Computed values

When gaseous RuClBr3 (name: tribromochlororuthenium) is calculated with G0W0@ωB97X-D3(BJ)//ωB97X-D3(BJ) (remark: not checked against measurements), the ionization energy of occupied level 7, counted from the highest, degenerate levels grouped is 13.3 eV, the ionization energy of occupied level 8, counted from the highest, degenerate levels grouped is 13.6 eV, the ionization energy of occupied level 9, counted from the highest, degenerate levels grouped is 14.1 eV, the ionization energy of occupied level 10, counted from the highest, degenerate levels grouped is 24.4 eV and the ionization energy of occupied level 11, counted from the highest, degenerate levels grouped is 25.2 eV.
We ran HSE06 on r2SCAN geometries on cubic In2O3 (Ia-3) doped with 1.9×10²¹ cm⁻³ Se (6.25% of the In sites) (ordered neutral dopants, site CN = 6 (O neighbors), undoped-host lattice (r2SCAN), site sym. 1, w/o SOC) (remark: not checked against measurements) and found that its computed intrinsic band gap of the host material is 2.587 eV.
We ran r2SCAN+rVV10 on the etch step CH3Cl(g) → CH3 (on 3 W) + Cl (on 3 W) (CH3Cl breaking its C-Cl bond) on clean WC(0001), W-terminated (surface unit cell of 0.88 nm²) (remark: not checked against measurements) and found that its binding energy of the reactant on the surface before reaction (negative if bound) is -0.74 eV, its reaction energy from the separated reactants to the product is -4.04 eV and its overall reaction energy of the same dissociative step from non-interacting reactants to the most stable final state found (which may not be bonded as written) is -4.29 eV.
When Ru substituting for Ga in alpha-GaN (charge -1, spin 2, about Cs symmetry, nucleus: Ga with 4 N at 1.90 to 1.96 Å, 3.24 Å from the atom with the most spin, mean of 2 alike) is calculated with DD-PBE0 on HSE06 geometries (remark: the ground state is unsure), the ⁶⁹Ga nuclear quadrupole coupling eQV_zz/h is -10.8 MHz and the N↑ − N↓ in the atom's Voronoi cell is 0.009 electrons.
We ran HSE06 ΔSCF on r2SCAN+rVV10 geometries on a surface F atom (bonded to Al, and to Al of the adsorbate; 0.1 Å below the adsorbate-free surface's top heavy atom) beside intact adsorbed AlMe3 on AlN(0001), with three F for every four top Al atoms (coverage 1.00 per nm²) (remark: its lab check passed, but had no case like this; the slab has an unscreened polarization field; the slab's own field lowers the top's lines by roughly 0.55 eV against the substrate's; a bond of the surface opens) and found that its BE(F 1s) relative to E_vac of the surface prior to adsorption (single-line experimental calibration) is 693.26 eV.
We ran r2SCAN+rVV10 on the reaction Pb* + 2 F* + HI(g) → Pb vacancy + PbFI(g) + HF(g) at a top Pb atom (originally bonded to 7 F) on β-PbF2(111) (1.35 nm² cell) (remark: this method missed its lab check on which materials etch; may include a rearrangement of the surface; the vacancy's form may be peculiar to r2SCAN+rVV10) and found that its ΔE_rxn per atom removed (overall reaction) is 2.19 eV.
We ran TASK on r2SCAN geometries on β-Ga2O3 (C2/m) with Pb on 4.17% of the Ga sites (1.6×10²¹ cm⁻³) (periodic array of neutral dopants, site beside 6 O, at the undoped r2SCAN lattice, site symmetry m, no spin-orbit coupling) (remark: not checked against measurements; another form is close in energy, and other methods may prefer it) and found that its net magnetisation per impurity atom is 1 Bohr magnetons, its spin magnetic moment at the Pb site is 0.38 Bohr magnetons and its magnetic moment on the neighbours of Pb is 0.61 Bohr magnetons.
We ran DFT-HSE06 on a H interstitial next to W substituting for Hf in monoclinic HfO2 (charge +1, spin 1, about C1 symmetry, nucleus: Hf with 7 O at 2.04 to 2.25 Å, 3.36 Å from the atom with the most spin, the lower in isotropic coupling's size of 2 such) (remark: hardly checked against measurements for such a metal; the isotropic part lacks core polarization) and found that its isotropic hyperfine coupling constant of ¹⁷⁷Hf is 6.64 MHz and its ¹⁷⁷Hf anisotropic hyperfine parameter b (A∥ = a + 2b) is 0.27 MHz.
We ran r2SCAN+rVV10 on Ti(OiPr)4 adsorbed on bare Cu2O(111) (coverage 0.81 × 10¹⁴ cm⁻², molecular state) and found that its net charge of the adsorbed species by Bader partitioning is -0.05 e and its vacuum level shift upon adsorption is -0.90 eV.
When a vacant Ga site next to Si substituting for Ga in zinc-blende GaP in F-43m, #216 (charge 0, spin 1, about Cs symmetry, nucleus: P with 4 Ga at 2.36 to 2.38 Å, 3.85 Å from the atom with the most spin, mean of 2 alike) is calculated with DD-PBE0 on HSE06 geometries, the N↑ − N↓ in the atom's Voronoi cell is 0.045 electrons.
When a single Co adatom on bare ZrN(100) is calculated with r2SCAN+rVV10 (remark: this method missed its lab check on metal adatoms; the program warned about an electronic state), the adsorption energy relative to the free atom (negative = bound) is -2.930 eV.
When Pt on Ti's site in tetragonal SrTiO3 in I4/mcm (charge +1, spin 1/2, about C1 symmetry) is calculated with r2SCAN on HSE06 geometries (remark: some of the distortion may be the host's own), the net spin magnetization summed over all O sites is 0.61 electrons, the net spin magnetization summed over all Pt sites is 0.40 electrons, the net spin magnetization summed over all Sr sites is 0.01 electrons and the net spin magnetization summed over all Ti sites is -0.01 electrons.